Within r²SCAN, vanadium on the lead site in macedonite (PbTiO3) (remark: this charge state isn't settled) is found to have a QTAIM charge of the V atom with the defect in the -1 charge state of 1.37 e. Vanadium on the gallium site in monoclinic ordered Ga0.125Al0.875N (#8) (ordered phase of the alloy) was studied in r²SCAN, where its QTAIM charge of the V atom with the defect in the +2 charge state equals 2.04 e, its QTAIM charge of the V atom with the defect in the +1 charge state equals 1.89 e, its QTAIM charge of the V atom with the defect in the 0 charge state equals 1.67 e and its QTAIM charge of the V atom with the defect in the -1 charge state equals 1.36 e. Vanadium on the lead site in rhombohedral ordered PbZr0.5Ti0.5O3 (#160) (site 3a, first coordination shell 9 × O, average site–O distance 2.77 Å) was studied in r²SCAN, where its QTAIM charge of the V atom with the defect in the +3 charge state equals 2.26 e, its QTAIM charge of the V atom with the defect in the +1 charge state equals 1.86 e, its QTAIM charge of the V atom with the defect in the 0 charge state equals 1.52 e and its QTAIM charge of the V atom with the defect in the -2 charge state equals 1.16 e.